DFT results

formula & symmetry & case & functional & remark & surface energy [J/m²] \\
\hline
ScHfAu$_4$ (110) surface & P4/mmm & 9.9 Å thick film & DFT (r2SCAN) & - & 1.30 \\
Co$_2$Ge$_3$ (010) surface & C2/c & 9.9 Å thick film & DFT (LDA) & doubtful: it includes the strain energy of another functional's geometry & 1.29 \\
Cs$_2$PdTe$_2$ (010) surface & Immm & 8.2 Å thick film & SevenNet-0 (machine-learned potential) & - & 0.17 \\
Cu$_2$Zn$_3$ (100) surface & Fdd2 & 6.5 Å thick film & optB88-vdW & doubtful: the cells may differ in a second way, such as a distortion that only some of them made, so their differences needn't come from the stated change & 1.28 \\